compound	case	functional	remark	result
In(NMe2)3 adsorbed on bare wurtzite ZnO(10-10)	non-dissociative adsorption, θ = 0.54 nm⁻²	HSE06-D3//r²SCAN+rVV10	not checked against measurements; counts from the monomer, though the vapour can be largely dimers	adsorption energy, negative when adsorption is favourable -4.28 eV
Si(OEt)4 adsorbed on hydroxylated monoclinic HfO2(-111), with 2.3 terminal OH, 2.3 bridging OH and 2.3 H2O per nm²	non-dissociative adsorption, θ = 0.76 nm⁻²	ωB97M-V//r²SCAN+rVV10	not checked against measurements	adsorption energy, negative when adsorption is favourable -1.49 eV
CpH adsorbed on bare Rh(111)	coverage 1.01 per nm², intact	rev-vdW-DF2	the same calculation in r2SCAN+rVV10 missed its lab check	adsorption energy, negative when adsorption is favourable -2.30 eV
freestanding MoS2 monolayer with adsorbed N2H4	non-dissociative adsorption, θ = 0.72 nm⁻²	rev-vdW-DF2//r²SCAN+rVV10	not checked against measurements	adsorption energy, negative when adsorption is favourable -0.26 eV
CH3 on the Al-terminated (110) surface of Al3Ti	-	optB88-vdW//rev-vdW-DF2	the same calculation in rev-vdW-DF2 missed its lab check	surface binding energy of the adsorbate, Eb (negative if bound) -1.95 eV; formation energy referenced to gas-phase CH4 and H2 0.46 eV
N2 adsorbed on the Co/Si-terminated CoSi(100) surface	-	RPBE//rev-vdW-DF2	the same calculation in rev-vdW-DF2 missed its lab check	surface binding energy of the adsorbate, Eb (negative if bound) -0.60 eV; formation energy referenced to gas-phase NH3 and H2 1.01 eV
NH2 adsorbed on Ir(111), with a quarter layer of O in fcc hollows (2×2)	coverage 0.98 per nm², intact	rev-vdW-DF2	not checked against measurements	adsorption energy, negative when adsorption is favourable -2.82 eV
atomic F adsorbed on Mo(110), with half a layer of O in threefold hollows (2×1)	coverage 0.89 per nm²	rev-vdW-DF2	not checked against measurements	adsorption energy, negative when adsorption is favourable -4.92 eV; adsorption energy with respect to 1/2 F2(g) -3.74 eV